We ran CCSD(T)//ωB97X-D3(BJ) on the gas-phase dissociative ionization e⁻ + RuMe(CO)2 → RuMe(CO)⁺ + CO + 2 e⁻ (remark: not checked against measurements) and found that its thermodynamic threshold energy at 0 K is 9.15 eV.

When antisite nitrogen on the gallium sublattice in GaN (gallium nitride) (charge +1, spin 1/2, about C3v symmetry, nucleus: Ga with 4 N at 1.91 to 2.04 Å, 2.91 Å from the atom with the most spin, mean of 3 alike) is calculated with r²SCAN on HSE06 geometries (remark: the isotropic part lacks core polarization; in a test radical the isotropic part was over 25% off the all-electron value), the A<sub>iso</sub>(⁶⁹Ga) is 75.4 MHz and the anisotropic part (A∥ − a<sub>iso</sub>)/2 of the ⁶⁹Ga hyperfine interaction is 8.67 MHz.

When the gas-phase reaction Ta(iBu)Cl4 → TaHCl4 + Me2C=CH2 is calculated with transition-state theory on r²SCAN-D4//PBE0-D3(BJ) (remark: not checked against measurements; the saddle lies below the separated products), the lg(k∞/s⁻¹) at T = 200 °C is 3.4, the lg(k∞/s⁻¹) at T = 300 °C is 5.0 and the lg(k∞/s⁻¹) at T = 400 °C is 6.2.

We ran HSE06 on r²SCAN geometries on an H atom (neighbours In at 1.80 Å (which has 4 O), In at 2.03 Å (5 O); nearest O at 2.64 and 2.76 Å) at an O vacancy holding one H (charge -1; as H on metal; the missing O was bonded to 2 In and 1 Zn; nearest metals In at 1.9 Å, Zn at 2.1 Å, In at 2.2 Å, In at 3.2 Å and Zn at 3.6 Å) in amorphous In-Zn oxide (In:Zn = 1:1) (remark: such values missed their lab check, which had only other elements; a learned potential made the glass; the structure isn't a minimum in HSE06; it may ionize in a larger cell; metals trap two of the electrons, and in HSE06 such forms are almost never as stable as charge +1) and found that its ²H quadrupole coupling constant C_Q is 0.075 MHz and its η (EFG) is 0.03.

We ran LDA on HfO<sub>2</sub> (polar orthorhombic Pca2₁) doped with Pb on 6.25% of the cation sublattice and charge-balanced by vacancies on 3.12% of O sites (fully relaxed, single Hf<sub>30</sub>Pb<sub>2</sub>O<sub>62</sub> SQS) and found that its mean static relative permittivity at constant strain is 22.1, its low-frequency dielectric constant along [100], the long axis, at constant strain is 20.5, its ε<sub>b</sub> at fixed strain (static) is 23.0 and its clamped static relative permittivity along the polar axis c is 22.8.

We ran r²SCAN+rVV10 on wurtzite BeO with Zn on 4.17% of the cation sites (stress-free, one quasi-random Be46Zn2O48 cell) (remark: not checked against measurements) and found that its ε<sub>⊥</sub>(0) relative to c at fixed strain is 6.86, its ε<sub>33</sub>^S (static) is 7.62, its high-frequency relative permittivity ε<sub>∞</sub> perpendicular to c is 3.00 and its high-frequency dielectric constant parallel to the c axis is 3.06.

We ran HSE06 on r²SCAN geometries on an O atom (bonded to 1 In, 1 Ga and 1 Zn; 3.71 Å from the defect) at an O vacancy holding two H (charge +2; as one H on metal and a hydroxyl; the missing O was bonded to 2 In, 1 Ga and 1 Zn; nearest metals Ga at 1.7 Å, Zn at 2.0 Å, In at 2.6 Å, In at 2.9 Å and Ga at 3.1 Å) in low-density a-InGaZnO<sub>4</sub> model with ρ = 5.53 g·cm⁻³ (remark: such values missed their lab check; a learned potential made the glass) and found that its C_Q(¹⁷O) is 6.20 MHz.

We ran optB88-vdW//rev-vdW-DF2 on the C<sub>2</sub>H<sub>5</sub>* + O* → CH<sub>3</sub>CH* + OH* step on the (10-11) surface of Ru (remark: not checked against measurements) and found that its ΔE<sub>rxn</sub> (species adsorbed separately) is 0.12 eV.

When the reaction [C6H6N]* + MoO2Cl2 → Cl* + [C6H6N]MoO2Cl at a full inhibitor layer of aniline (bound by aniline + OH* → C6H6N* + H2O; 3.9 per nm²), less one molecule per cell, on a-Ta<sub>2</sub>O<sub>5</sub> (4.7 OH/nm²) (1.27 nm² supercell) is calculated with HSE06-D3(BJ)//r²SCAN+rVV10 (remark: not checked against measurements; one patch of a glass that a learned potential made; the slab has a lower form), the ΔE<sub>TS</sub> (vs. separated reactants) is -0.14 eV, the E<sub>TS</sub> − E<sub>IS</sub>, with the adsorbed state as initial state (IS) is 0.62 eV and the reaction energy from the separated reactants to the separated products is 0.38 eV.

We ran RPBE on rescaled r²SCAN geometries on interstitial oxygen in CoAl (cobalt aluminide) (space group Pm-3m, #221) (O<sub>2</sub> partial pressure of 1 bar, provided no compound precipitates) (remark: not checked against measurements; run without spin, though r2SCAN would give the crystal moments) and found that its base-10 logarithm of the solid solubility of oxygen at 100 °C in atoms per matrix atom is -9.5, its base-10 logarithm of the solid solubility of oxygen at 400 °C in atoms per matrix atom is -7.1 and its base-10 logarithm of the solid solubility of oxygen at 800 °C in atoms per matrix atom is -5.9.

When the gas-phase dissociative ionization e⁻ + SeBr4 → SeBr3⁺ + Br + 2 e⁻ is calculated with B2GP-PLYP-D3(BJ)//ωB97X-D3(BJ) (remark: not checked against measurements), the thermodynamic threshold energy at 0 K is 9.11 eV.

We ran harmonic transition-state theory on optB88-vdW//rev-vdW-DF2 on the elementary step Ti(NH<sub>2</sub>)(HI)I<sub>3</sub>* → Ti(NH<sub>2</sub>)I<sub>3</sub>* + HI* on TiN(100) with mixed N/Ti termination (remark: the same calculation in rev-vdW-DF2 missed its lab check on barriers; a pose with a barely broken bond is lower; the path may rise further; only an estimate, as no saddle converged) and found that its decadic logarithm of the forward rate coefficient in s⁻¹ at 200 °C is 12.2, its decadic logarithm of the forward rate coefficient in s⁻¹ at 300 °C is 12.2 and its decadic logarithm of the forward rate coefficient in s⁻¹ at 400 °C is 12.2.

When the reaction O-H* + HfCp2Cl2 → O-Hf(C5H5)Cl2* + CpH (HfCp2Cl2 = dichlorobis(cyclopentadienyl)hafnium) at a full inhibitor layer of (dimethylamino)trimethylsilane (bound by SiMe3(NMe2) + H* → SiC3H9* + C2H7N; 2.8 per nm²) on amorphous SiO2 with 4.1 OH per nm² (1.45 nm² cell, gas at 10 Pa) is calculated with transition-state theory on ωB97M-V//r²SCAN+rVV10 (remark: not checked against measurements; a higher saddle may lie on the way; a spectator ligand has slipped on or left its metal; one patch of a glass that a learned potential made; the slab has a lower form; with estimated vibrations), the lg(k/s⁻¹) for the reaction starting from the adsorbed state, 250 °C is -28.0.

When a slab model of the orthorhombic Pca21 HfO<sub>2</sub> (110) surface (free-standing, 8 cation layers) (polar direction c, strained -3% along both in-plane directions, no surface passivation) is calculated with LDA on r²SCAN+rVV10 geometries (remark: not checked against measurements), the ΔE<sub>bulk</sub> of the parent crystal at the same strain vs. the strain-free m-phase (P21/c) is 94.0 meV per cation.

When randomly distributed substitutional Al on Hf sites in Al<sub>3</sub>Hf (space group I4/mmm, #139) (D0_22 phase, defects on 25% of Hf sites, or 6.2 per 100 total sites) is calculated with GGA-PBEsol, the rms displacement u<sub>rms</sub> of atoms from their lattice sites is 0.07 Å and the largest principal strain against the perfect crystal at equal volume (in any cell, uncertain by up to 2 points) is 2.8 %.

We ran PBEsol on HSE06 geometries on zinc replacing silicon in sinoite (disilicon dinitride oxide) (charge +1, spin 3/2, about C1 symmetry, nucleus: Si with 1 O at 1.61 Å and 3 N at 1.70 to 1.74 Å, 1.74 Å from the atom with the most spin, mean of 3 alike) (remark: not fully relaxed; the isotropic part lacks core polarization) and found that its ²⁹Si Fermi contact term is 7.94 MHz and its axial component b of the ²⁹Si hyperfine tensor (A∥ = a + 2b) is 0.15 MHz.

When gaseous Al(CH2CHCH2)(CH3)2 (at 10 Pa with 100 Pa N<sub>2</sub> as the bath gas) is calculated with unimolecular rate theory on r²SCAN-D4//PBE0-D3(BJ) (remark: the same calculation in ωB97M-V missed its lab check on main-group rates), the common logarithm of the upper bound to the total one-step unimolecular thermal decomposition rate in s⁻¹ at 100 °C is -11.7, the common logarithm of the upper bound to the total one-step unimolecular thermal decomposition rate in s⁻¹ at 200 °C is -6.4, the common logarithm of the upper bound to the total one-step unimolecular thermal decomposition rate in s⁻¹ at 300 °C is -3.0, the common logarithm of the upper bound to the total one-step unimolecular thermal decomposition rate in s⁻¹ at 400 °C is -0.6 and the T at which k<sub>uni</sub>,max = 0.01 s⁻¹ (upper bound, all one-step unimolecular decomposition channels) is 335 °C.

We ran r²SCAN on Mg-Ti co-doped wurtzite GaN with 12.5% Mg and 12.5% Ti on the cation sites (zero stress, single Ga<sub>36</sub>Mg<sub>6</sub>Ti<sub>6</sub>N<sub>48</sub> SQS, lowest-energy unconstrained switching path found, 48 f.u. reversed) (remark: not checked against measurements) and found that its transition-state energy for polarization switching, relative to the initial polar state is 81.7 meV per formula unit.

We ran r²SCAN+rVV10 on t-HfO<sub>2</sub>:Mg (P42/nmc) with 3.12% Mg on the cation sublattice and 1.56% charge-compensating V_O on the O sublattice (epitaxial constraint: polar phase (111), biaxial strain +1%, orientation of lowest energy for this phase, 1 SQS, Hf<sub>31</sub>MgO<sub>63</sub>) (remark: the tetragonal cell is distorted, and is tetragonal only on average) and found that its cell volume divided by the number of cation sites is 33.22 Å3 and its in-plane film stress, averaged over the two in-plane directions (tensile > 0) is 1.6 GPa.

When α-PbO<sub>2</sub>-type TiO<sub>2</sub> with 1 C substituted for Ti per 8 formula units (fully relaxed, space group P1) is calculated with HSE06 on r²SCAN+rVV10 geometries (remark: not checked against measurements; the α-PbO2-type cell's phonons weren't tested), the calculated band gap is 4.18 eV.

We ran r²SCAN+rVV10 on a slab model of the orthorhombic Pca21 Hf<sub>0.5</sub>Zr<sub>0.5</sub>O<sub>2</sub> (001) surface (free-standing, 3 cation layers) (spontaneous polarization along c, Hf/Zr/Hf/Zr plane sequence, bare slab) (remark: not checked against measurements) and found that its parent bulk phase energy with the monoclinic (P21/c) bulk set to zero is 39.3 meV per cation.

We ran HSE06 + Boltzmann transport with a constant mean free path on CaNi<sub>2</sub>P<sub>2</sub> (space group I4/mmm, #139) (r²SCAN geometry) (remark: the same calculation in r2SCAN missed its lab check) and found that its 1/(e·abs(mean R<sub>H</sub>)) at 295 K is 18.5 ×10²² cm⁻³ and its Hall mobility at 295 K divided by the mean free path in nm is 0.270 cm2/V·s.

We ran r²SCAN+rVV10 on Y-doped m-HfO<sub>2</sub> (P21/c), 6.25 cat% Y, with 1.56% compensating O vacancies (epitaxial constraint: polar phase (001), biaxial strain 0%, orientation of lowest energy for this phase, 1 SQS, Hf<sub>30</sub>Y<sub>2</sub>O<sub>63</sub>) and found that its crystallographic density is 9.878 g cm⁻³ and its ω<sub>eff</sub> of the polar phonons is 343 1/cm.

When dissociative electron attachment to gas-phase TaOI yielding I⁻ and TaO is calculated with CCSD(T)//ωB97X-D3(BJ) (remark: not checked against measurements; a ground state's spin is unsure), the thermodynamic threshold energy at 0 K is -0.22 eV.

When the etch step (*Si)(*SiH)2SiH + HCl(g) → (*Si)(*SiH)SiHCl + *SiH2 (HCl breaking the Si-Si chain bond) on Si(110) with a single hydrogen atom chemisorbed on each first-layer silicon atom (1.25 nm² surface cell) is calculated with transition-state theory on r²SCAN+rVV10 (remark: this method missed its lab check on barriers), the log10 reaction rate (s⁻¹ per free site, from gas, 1 Torr, 25 °C) is -24.6, the log10 reaction rate (s⁻¹ per free site, from gas, 1 Torr, 250 °C) is -12.6, the log10 reaction rate (s⁻¹ per free site, from gas, 1 Torr, 600 °C) is -6.1 and the log₁₀[k(25 °C)/s⁻¹] for reaction from the adsorbed complex is -17.9.

When a single Ru adatom on W(110) with In in a quarter of its top layer is calculated with transition-state theory on PBEsol with r²SCAN+rVV10's prefactor (remark: not checked against measurements; the added element's arrangement is assumed), the hopping rate per path in the easiest direction at 25 °C is 1.9e-19 s⁻¹, the hopping rate per path in the easiest direction at 100 °C is 3.5e-13 s⁻¹, the hopping rate per path in the easiest direction at 250 °C is 4.7e-06 s⁻¹ and the hopping rate per path in the easiest direction at 400 °C is 0.042 s⁻¹.

We ran PBEsol ΔSCF on HSE06 geometries on a Si atom (bonded to 3 O at 1.69 to 1.78 Å; 1.5 Å from the defect's centre; 2.1 Å into the amorphous SiO2 from the interface) at an O vacancy (charge -1; spin moment 1 μB; 3.1 Å into the amorphous SiO2 from the interface) in a stack of a-HfO<sub>2</sub>/a-SiO<sub>2</sub> stack (remark: atoms' shifts narrowly missed their lab check; one small model of the interface; the frozen core made Si's shifts 12% too large in test molecules) and found that its Si 2p binding energy shift arising from final-state effects, relative to the average line inside the amorphous SiO<sub>2</sub> in the absence of the defect is -0.95 eV.

We ran HSE06+D3(BJ)//r²SCAN+rVV10 on the Ru adatom on single-layer 1T-PtSe<sub>2</sub> (prior to any reaction with the substrate) (remark: the same calculation in r2SCAN+rVV10 missed its lab check) and found that its single-atom adsorption strength relative to the gas-phase atom (higher = more strongly bound) is 2.72 eV.

When bare Ge(111), with adatoms and rest atoms (2×2) is calculated with PBEsol ΔSCF on r²SCAN+rVV10 geometries (remark: the real surface's full reconstruction is left out; a 3p hole stands in for the 3d one), the Ge 3d5/2 core-electron binding energy (CEBE) in the slab interior at ~4 Å depth, referred to vacuum and anchored to one measured line is 33.86 eV.

We ran r²SCAN on an O vacancy (charge +1; the missing O was bonded to 2 In and 2 Zn; nearest metals Zn at 1.7 Å, In at 2.3 Å, In at 2.8 Å, Zn at 3.1 Å and Ga at 3.1 Å) in amorphous In-Ga-Zn oxide (In:Ga:Zn = 1:1:2) (remark: not checked against measurements; a learned potential made the glass; it may ionize in a larger cell; this form is never the stable one in HSE06) and found that its rms width of the whole ESR spectrum from In, Ga and H hyperfine coupling is 255.2 mT, its standard deviation of the full EPR spectrum due to In, Ga and H hyperfine splittings excluding the largest-contributing nucleus is 26.4 mT and its spin-density participation ratio normalised to a cell of about 160 atoms is 0.078.

We ran HSE06 on r²SCAN geometries on an O atom (bonded to 3 In; 2.96 Å from the defect) at interstitial H (charge -1; as H on metal; nearest metals In at 1.7 Å, Ga at 2.9 Å, In at 3.0 Å, In at 3.4 Å and In at 3.4 Å) in amorphous phase of In-Ga-Zn-O with 3:1:2 cation stoichiometry (remark: such values missed their lab check; a learned potential made the glass; usually not the lowest form at this charge) and found that its C_Q(¹⁷O) is 6.52 MHz.

When the gas-phase dipolar dissociation e⁻ + Ru(CO)<sub>3</sub>(PF<sub>3</sub>) → Ru(CO)<sub>2</sub>(PF<sub>3</sub>)⁻ + CO⁺ + e⁻ is calculated with r²SCAN-D4//ωB97X-D3(BJ) (remark: not checked against measurements), the thermodynamic threshold energy at 0 K is 13.58 eV.